First-principles data

formula & symmetry & case & method & remark & result \\
\hline
an As dangling bond (backed by two Ga) with added SH near the interface of Al2O3 on As-terminated GaAs(001) & - & 0.7 Å into the GaAs from interface 1, the upper As-terminated (001) face of GaAs against Al2O3 & DFT-HSE06 & one site in one model; one charge is only metastable; a lower structure may be missing; the passivant also bonds to other atoms; the passivant doesn't stay bonded at the defect; the defect moves or rebonds away from this site; this method missed its lab check & ε(+2/0) − E_VBM, GaAs -0.35 eV \\
stepped 4H-SiC(000-1) surface with bilayer steps, H-terminated except at the reaction site & - & reaction H(g) + CH3* → CH4(g) (abstraction by a radical) at a surface Si atom at a step's edge, a neighbouring Si bears H, 2.62 nm² cell & r2SCAN+rVV10 & this method missed its lab check on barriers & activation barrier from the adsorbed state 0.79 eV; ΔE‡ measured from the infinitely separated reactants 0.70 eV; reverse activation energy from the adsorbed products 1.97 eV; Ea,overall incl. desorption (largest energy increase from any state to a later one) 0.79 eV \\
Si0.5Ge0.5(100)-(2×1):H (one H per dimer atom) & - & etch step (*GeH)(*Si)2Si(OH) + H2O(g) → (*GeH)(*Si)Si(OH)2 + *SiH (H2O breaking the Si-Si back bond), at the Si that starts bonded to O at 1.66, Si at 2.35, Si at 2.36 and Ge at 2.47 Å, whose 2.36 Å bond breaks, 1.22 nm² cell & transition-state theory on RPBE//r2SCAN+rVV10 & r2SCAN+rVV10 missed its lab check on barriers; one random arrangement of the alloy & log₁₀ of the barrier-crossing rate (s⁻¹ per free site) from the gas phase at 25 °C and 1 Torr -24.1; log₁₀ of the barrier-crossing rate (s⁻¹ per free site) from the gas phase at 250 °C and 1 Torr -13.0; log₁₀ of the barrier-crossing rate (s⁻¹ per free site) from the gas phase at 600 °C and 1 Torr -7.0 \\
reaction SiCH3* + H* → CH4* + Si* on Si/Ti-terminated C54-TiSi2(131) (axes a < b < c) & - & - & optB88-vdW//rev-vdW-DF2 & not checked against measurements & reaction energy at infinite separation of the adsorbed species -0.27 eV \\
zinc-blende GaAs & F-43m & Ga on As's site, net spin 3 μB at charge +1 and 2 μB at charge 0 & DFT-HSE06 & the spin is unsure; such energies were too low in their lab check & vertical emission energy for radiative capture of an electron by the defect in charge state +1 0.96 eV; vertical valence-band-to-defect transition energy, initial charge +1 0.39 eV \\
alpha-Al2O3 & R-3c & N on O's site next to interstitial Cu, charge +1, spin 1/2, about C1 symmetry, nucleus: Al with 5 O at 1.83 to 2.12 Å and 1 N at 1.88 Å, 2.8 Å from the atom with the most spin & DFT-HSE06 & - & ²⁷Al quadrupolar coupling constant -8.57 MHz; asymmetry of the EFG tensor 0.56; Voronoi spin population of the atom 0.000 electrons; net s-electron spin within the atom's projector augmented-wave sphere -0.001 electrons; p-orbital spin population in the atom's PAW sphere -0.001 electrons \\
the reaction N2H4* → 2 NH2* on Ru(0001) precovered with 5.9 CH3 per nm² & - & 1.02 nm² cell & RPBE//rev-vdW-DF2 & any barrier to entering the layer is left out & apparent activation barrier, referenced to the gas-phase reactant 0.03 eV \\
hydroxylated hexagonal La2O3(0001) (10.0 OH/nm²) & - & C atom (in C4H10Al; bonded to 2 H, C and Al; one of 2 alike) of the adsorbed product of the step O-H* + AlEt3 → O-AlEt2* + C2H6, coverage 0.83 per nm² & HSE06 ΔSCF on r2SCAN+rVV10 geometries & its lab check passed, but had no case like this; one of several forms of this termination; the surface is metastable, as it has a lower form; the product may have lower forms; a little less sure, as it converged slowly & C 1s core-level binding energy (CLBE, from the surface's pre-adsorption vacuum level, aligned to one measured peak) 287.46 eV \\